Computed values

## 4H-SiC, chlorine–boron complex (Cl_C–B_C), 4H polytype, charge +1, spin 1/2, on the hexagonal site of C and the quasi-cubic site of C, about Cs symmetry, nucleus: Si with 4 C at 1.88 to 1.91 Å and 1 Si at 2.61 Å, 2.61 Å from the atom with the most spin
DD-PBE0 on HSE06 geometries results
remark: rough, as it's sensitive to the k-mesh; the isotropic part lacks core polarization
Si-29 contact hyperfine constant: -13.9 MHz
axial spin-dipolar term b of the ²⁹Si A-tensor (A∥ = a_iso + 2b): -1.14 MHz